DFT results

With DFT (PBEsol), we obtain for Ga1 Y1 Zn1 (#44) (-3% uniaxial strain along [001]) a volume of 19.0 Å³/atom. Calculations on Cs2PdBi2 (Cmcm) with r2SCAN meta-GGA yield a volume of 41.9 Å³/atom. Calculations on Al2 Co3 Ti2 (#160) with DFT (PBEsol) yield a volume of 13.0 Å³/atom. With DFT (PBEsol), we obtain for CsLi2Br3 (P-4m2) a volume of 29.0 Å³/atom. With DFT (PBEsol), we obtain for Ca2 Cd3 La1 Pd1 Pt2 (#38) a volume of 22.0 Å³/atom. With r2SCAN meta-GGA, we obtain for Ba2 Ca1 Se3 (#164) a volume of 33.0 Å³/atom. With PET-MAD-S 1.6 (machine-learned potential), we obtain for Ba1 Ga2 Sr1 (#5) a volume of 36.5 Å³/atom. With revTPSS, we obtain for Cd1 K1 Se4 Sn1 Tl1 (#23) a volume of 28.1 Å³/atom. Calculations on Cd4 Mg1 O5 (#87) with r2SCAN meta-GGA yield a volume of 12.5 Å³/atom. With HSE06 hybrid DFT, we obtain for RuIrNi4Si6 (Pmm2) a volume of 11.9 Å³/atom. Calculations on Ge2 Mo1 Si6 W3 (#6) (+1% uniaxial strain along [010]) with r2SCAN meta-GGA yield a volume of 13.9 Å³/atom. Calculations on Au1 Na1 S1 (#63) with DFT (PBEsol) yield a volume of 22.7 Å³/atom. With DFT (PBEsol), we obtain for C1 Co1 Sc1 (#131) (spins ferromagnetic) a volume of 12.5 Å³/atom. With DFT (PBEsol), we obtain for In5 P1 Sb4 (#82) (at 3 GPa) a volume of 30.7 Å³/atom. With SevenNet-l3i5 (machine-learned potential), we obtain for Au6Al (R-3) (at 20 GPa) a volume of 15.9 Å³/atom. With DFT (PBEsol), we obtain for LaAu6Si2 (P4/mmm) (-0.8% biaxial strain in the (001) plane) a volume of 18.1 Å³/atom. Calculations on AuCuHgSnTe4 (I-4) with SevenNet-0 (machine-learned potential) yield a volume of 32.8 Å³/atom. Calculations on Hf3 Nb3 Pt2 (#25) (-1.5% uniaxial strain along [010]) with vdW-DF2 yield a volume of 19.5 Å³/atom. Calculations on Ag3 Ni2 Y3 (#189) with DFT (PBEsol) yield a volume of 19.6 Å³/atom. With r2SCAN meta-GGA, we obtain for Pb2 S3 (#14) (at 0.5 GPa) a volume of 25.6 Å³/atom. Calculations on As2 In3 K1 Se2 (#115) with DFT-LDA yield a volume of 30.7 Å³/atom. With rVV10, we obtain for C10H12N2Te4 (#2) a volume of 14.0 Å³/atom. With DFT (PBEsol), we obtain for Al5 Cu1 S2 Se6 (#160) a volume of 19.8 Å³/atom. Calculations on Zn4SnTe5 (Imm2) with r2SCAN meta-GGA yield a volume of 31.3 Å³/atom. Calculations on Ge1 In1 Te3 (#148) with HSE06+D3 yield a volume of 32.1 Å³/atom. Calculations on Ca4 Cu1 O5 (#87) with DFT (PBEsol) yield a volume of 12.7 Å³/atom. Calculations on SrAg2SnS3Se (P1) with HSE06 hybrid DFT yield a volume of 25.2 Å³/atom. With HSE06 hybrid DFT, we obtain for Hf2 Ni1 Si2 (#12) (-1.2% biaxial strain in the (001) plane) a volume of 15.3 Å³/atom. Calculations on O12 Sc6 Te1 (#148) (at 12 GPa) with HSE06 hybrid DFT yield a volume of 10.7 Å³/atom. With DFT-LDA, we obtain for Au1 Pb1 Sb1 (#216) a volume of 25.8 Å³/atom. With HSE06 hybrid DFT, we obtain for Cs3 F6 Sb1 (#146) a volume of 24.3 Å³/atom. Calculations on Nb1 S2 (#166) with rVV10 yield a volume of 20.4 Å³/atom.